DFT results

amorphous InGaZnO4 quenched at 3 K/ps, O atom (of a hydroxyl; neighbours In at 2.12 Å (which has 6 O), In at 2.14 Å (6 O); H at 0.980 Å; 0.98 Å from the defect) at interstitial H (charge +1; as a hydroxyl; nearest metals Ga at 2.5 Å, Ga at 2.5 Å, In at 2.7 Å, In at 2.7 Å and In at 3.0 Å) / HSE06 on r2SCAN geometries (remark: such values missed their lab check; a learned potential made the glass) / quadrupole coupling C_Q of ¹⁷O -5.91 MHz / field-gradient asymmetry η 0.89